First-principles data

HF* → F* + H* on F-precovered Rh(111) (11.9 F atoms/nm²), slab cell with a surface area of 1.01 nm² by rev-vdW-DF2 (remark: this method missed its lab check on clean surfaces' barriers; the barrier may be too high, as the path starts above the reactants' lowest state; a lower path, on which other bonds change too, may exist; only an estimate, as no saddle converged; it binds differently on the clean surface) => difference in gas-referenced transition-state energy between the covered and clean surfaces (covered − clean) 1.54 eV
bare wurtzite ZnO(10-10) surface, Cl atom (in Cl3Si; bonded to Si; one of 2 alike) of the adsorbed product of the step SiCl3* → SiCl2* + Cl* (earlier: Si2Cl6 dissociates at its bond to SiCl3; SiCl3 = trichlorosilyl), adsorbed at a surface density of 0.75 × 10¹⁴ per cm² by r²SCAN ΔSCF on r²SCAN+rVV10 geometries (remark: its lab check passed, but had no case like this; the product may have lower forms) => EB(Cl 2p3/2) (adsorbate-free surface E_vac = 0, calibrated to one experimental line) 204.35 eV
tin(IV) dimethylamide adsorbed on the bare (111) surface of Pd, adsorbed without dissociation, 0.95/nm² by r²SCAN+rVV10 (remark: partly dissociated, with a bond stretched by over 18%) => shortest Sn(adsorbate)-Pd(surface) bond length 2.66 Å, shortest N(adsorbate)-Pd(surface) bond length 2.07 Å, largest change in tin-nitrogen bond length on adsorption 0.393 Å, largest change in carbon-hydrogen bond length on adsorption 0.013 Å
Cl diffusion along the coincidence interface of Mo(110) with Ti(0001), matched at 15:14 surface cells, rotated by 0.4°, Ti strained by 1.4% and -0.6% by DFT-PBEsol (remark: the same calculation in r2SCAN missed its lab check; an idealized interface; metastable, as the host can rebuild around the defect; the defect probably lies lower away from the interface; not relaxed in its magnetic state; may depend on the cell's width; the interface's composition is only metastable; a lower structure of the clean boundary exists) => activation energy for migration of the Cl interstitial or interstitialcy along [-111] 3.45 eV